First-principles data

When the (11$\bar{2}$0) face of hexagonal Zr$_2$N$_2$Te [P6$_3$/mmc, No. 194] (slab thickness = 7.3 Å) is calculated with HSE06, the calculated lowest direct bandgap is 1.421 eV. We ran r²SCAN on the (010) face of orthorhombic NbZrSi [Pnma, No. 62] (slab thickness = 3.6 Å) and found that its average nearest-neighbour interatomic distance is 2.592 angstrom, its slab thickness between the outermost nuclei is 1.792 angstrom and its smallest interatomic separation is 2.561 angstrom. When a Re-for-Mo substitution ($\mathrm{Re_{Mo}}$) (14-fold site) in tetragonal Mo$_3$Ta$_2$ [I4/mmm, No. 139] (1 in every 15 substituted) is calculated with HSE06, the electronic DOS in a window of about ±0.4 eV centered on the Fermi energy is 0.419 states/eV per atom. When the (010) face of monoclinic Pt$_6$Rh$_2$Ru [C2/m, No. 12] (slab thickness = 5.8 Å) is calculated with r²SCAN+SOC, the electronic DOS in a window of about ±0.2 eV centered on the Fermi energy is 1.559 states/eV per atom. We ran HSE06 on a Br-for-I substitution ($\mathrm{Br_{I}}$) (next to 3 Cs, 1 In and 2 Rb) in monoclinic InRbCs$_2$I$_4$ [P2/m, No. 10] (1 in every 16 substituted) and found that its substitution energy is -0.39 eV. When a Sn-for-Si substitution ($\mathrm{Sn_{Si}}$) in cubic FeCo$_2$Si [Fm$\bar{3}$m, No. 225] (1 in every 8 substituted) is calculated with HSE06, the electronic DOS in a window of about ±0.4 eV centered on the Fermi energy is 0.114 states/eV per atom, the spin polarisation near the Fermi level is 99.28 %, the total spin moment per cell is 48 μB and the largest on-site spin moment is 3.332 μB. When a neutral interstitial Cu atom ($\mathrm{Cu_{i}}$) in monoclinic ZnLaF$_5$ [C2/c, No. 15] (cell size N$_{atoms}$ = 28) is calculated with vdW-DF-cx, the calculated maximum bandgap in the neighbourhood of the Fermi energy is 1.551 eV and the calculated energy gap between occupied and unoccupied states is 0.347 eV. When a Pt-for-Ni substitution ($\mathrm{Pt_{Ni}}$) (next to 1 Co and 11 Ni) in tetragonal Ni$_8$Co [I4/mmm, No. 139] (1 in every 24 substituted) is calculated with r²SCAN, the substitution energy is -0.24 eV. When monoclinic NaH$_2$I [P2$_1$/m, No. 11] is calculated with LDA, the electron effective mass m* is 0.48 m₀. We ran r²SCAN on the (001) face of tetragonal TaBa$_2$O$_4$ [I4/mmm, No. 139] (slab thickness = 19.9 Å) and found that its surface energy γ is 0.42 J/m^2. We ran r²SCAN on monoclinic ordered Sr$_{0.75}$Ca$_{0.25}$HfO$_3$ [Pm, No. 6] and found that its cell parameter a is 5.718 angstrom, its lattice constant b is 8.121 angstrom and its c is 5.782 angstrom. We ran rSCAN on an As-for-Sn substitution ($\mathrm{As_{Sn}}$) in L12 SnNi$_3$ (1 in every 8 substituted) (remark: doubtful: it includes the strain energy of another functional's geometry) and found that its substitution energy is 0.01 eV.